When Al1 Be9 Fe6 Nb3 Sc5 (R3m, #160) is calculated with DFT (PBEsol) (remark: the magnetic order is undecided), the net magnetic moment is 0.00 μB per atom. We ran r2SCAN meta-GGA on P3 Pd1 Si2 (Imm2, #44) and found that its net magnetic moment is 0.00 μB per atom. When BaTi2Se5 (I4/mmm) is calculated with r2SCAN meta-GGA (remark: the magnetic order is undecided), the net magnetic moment is 0.07 μB per atom. When manganese iron fluoride (MnFeF5) (C2/c, #15) is calculated with r2SCAN+U, the net magnetic moment is 0.00 μB per atom. We ran r2SCAN meta-GGA on terbium zirconium vanadium oxide (TbZrVO6) (C2/c, #15) (remark: 4f moments left out) and found that its net magnetic moment is 0.00 μB per atom. When Rh5AuC4 (P3) is calculated with r2SCAN meta-GGA, the net magnetic moment is 0.00 μB per atom. We ran r2SCAN meta-GGA on tantalum silicide (TaSi) (P-6m2, #187) and found that its net magnetic moment is 0.00 μB per atom. When copper nickel oxide (CuNi9O10) (P-1, #2) is calculated with r2SCAN+U, the net magnetic moment is 0.05 μB per atom. When Ge1 O5 Ti2 (P2_1/c, #14) is calculated with r2SCAN+U+rVV10, the net magnetic moment is 0.00 μB per atom. We ran r2SCAN+rVV10 on vanadium arsenide (VAs) (P6_3/mmc, #194) and found that its net magnetic moment is 0.00 μB per atom. When lutetium molybdenum germanide (LuMoGe) (Amm2, #38) is calculated with r2SCAN meta-GGA, the net magnetic moment is 0.00 μB per atom. We ran r2SCAN meta-GGA on aluminum molybdenum nitride (AlMo3N5) (Pmc2_1, #26) and found that its net magnetic moment is 0.00 μB per atom. When intermetallic Zr3TaRe4 (Im-3m, #229) is calculated with r2SCAN meta-GGA, the net magnetic moment is 0.00 μB per atom. We ran r2SCAN+rVV10 on intermetallic CuSn2Bi3 (P4bm, #100) and found that its net magnetic moment is 0.00 μB per atom. We ran r2SCAN+rVV10 on La1 S5 Si1 Y1 (P2_12_12_1, #19) and found that its net magnetic moment is 0.00 μB per atom. When Pt2ZrSe4 (P-3m1) is calculated with r2SCAN+rVV10, the net magnetic moment is 0.00 μB per atom.